First-principles data

| crystal | system | method | remark | ¹¹⁵In quadrupole coupling C_Q (eQV_zz/h) [MHz] | asymmetry η_Q of the quadrupole coupling tensor |
|---|---|---|---|---|---|
| a-InGaZnO4 at a low density of 5.53 g/cm³ | In atom (bonded to 5 O; 3.64 Å from the defect) at an O vacancy (charge 0; the missing O was bonded to 1 In, 1 Ga and 1 Zn; nearest metals Ga at 1.6 Å, In at 1.8 Å, Zn at 1.9 Å, Zn at 3.1 Å and Zn at 3.1 Å) | r2SCAN | such values missed their lab check, which had only other elements; a learned potential made the glass; includes a lasting rearrangement of the glass | 185 | 0.86 |